DFT results

r2SCAN+rVV10 gives CH2 on unpassivated, bare Ir(111) (coverage 0.98 per nm², intact) (remark: at best metastable, as a reacted form is lower in r2SCAN+rVV10) a shortest bond from adsorbate C to surface Ir of 2.06 Å and a largest change in C-H bond length on adsorption of 0.017 Å.